Formula; Symmetry; Theory; Result
BaSrNiO4; I4mm; r2SCAN+U; "field gradient Vzz (Ba) 1.14 ×10²¹ V/m²; field gradient's asymmetry (Ba) 0.00; quadrupole coupling size (Ba) 6.53 MHz; highest NQR line (Ba) 3.26 MHz; field gradient Vzz (Sr) 0.79 ×10²¹ V/m²; field gradient's asymmetry (Sr) 0.00"
Rb2ZnSbH; P21/m; r2SCAN+rVV10; "field gradient Vzz (Zn) 14.7 ×10²¹ V/m²; field gradient's asymmetry (Zn) 0.01; quadrupole coupling size (Zn) 43.2 MHz; highest NQR line (Zn) 13.0 MHz; field gradient Vzz (Sb) 11.6 ×10²¹ V/m²; field gradient's asymmetry (Sb) 0.35"